Calculated properties

V6MoAl (Pm-3) was studied in r2SCAN meta-GGA, where its electrons per atom (filled shells, V 3d) equals 4.0, its band centre from the Fermi level (filled shells, V 3d) equals -1.45 eV, its electrons per atom (filled shells, Mo 4d) equals 5.5, its band centre from the Fermi level (filled shells, Mo 4d) equals -2.27 eV, its electrons per atom (filled shells, Al 3p) equals 2.6 and its band centre from the Fermi level (filled shells, Al 3p) equals -2.71 eV.

Within r2SCAN meta-GGA, Sr3Pd2Ga4 (C2/m) is found to have a mean Bader charge (Sr) of 1.38 e, a mean Bader charge (Pd) of -1.13 e and a mean Bader charge (Ga) of -0.48 e.

Ba2La3S6 (C2/m) was studied in r2SCAN+rVV10, where its formation energy equals -2.4 eV/atom.

Within r2SCAN meta-GGA, HfTiIn2 (P4/mmm) is found to have a log moment slope with log volume of 2.89 and a hydrostatic bulk modulus of 98.1 GPa.

Within r2SCAN+rVV10 shifted to the HSE06 gap, CsCuTe (C2/m) is found to have a refractive index at 589 nm (at 33° from c) of 2.22, a refractive index at 589 nm (at 46° from a) of 2.73 and a refractive index at 589 nm (along b) of 2.85.

Within r2SCAN+U, CuMg14CoO16 (Pmmm) is found to have a volume of 9 Å³/atom.

K2NaH2IO6·4H2O (P-1) was studied in r2SCAN+rVV10, where its shear modulus equals 12.3 GPa, its Young's modulus equals 33.0 GPa, its Poisson ratio equals 0.34, its density equals 2.76 g/cm³, its hydrostatic bulk modulus equals 32.4 GPa and its universal anisotropy index equals 1.7.

Within r2SCAN meta-GGA, Y3Pt3Al8 (C2/m) is found to have a mean Bader charge (Y) of 1.62 e, a mean Bader charge (Pt) of -3.66 e and a mean Bader charge (Al) of 0.76 e.

zinc phosphorus trisulfide (Zn2P2S6) (C2/m) was studied in r2SCAN+rVV10, where its energy above hull equals 0.0 meV/atom, its cohesive energy equals 3.42 eV/atom and its density equals 3.23 g/cm³. In experiments on it, the density is 3.24 g/cm³ (monoclinic, calculated from lattice parameters, X-ray).

C13H18O3 (P21) was studied in HSE06 hybrid DFT, where its calculated least direct gap equals 5.51 eV and its calculated band gap with spin-orbit coupling equals 5.44 eV.

Within r2SCAN+rVV10, RbNiPuSe3 (P21/m) is found to have a states at Fermi level with spin-orbit coupling of 0.63 per eV per atom.

NaCu2ZrCl8 (P-1) was studied in r2SCAN+U+rVV10, where its magnetisation equals 0.041 T.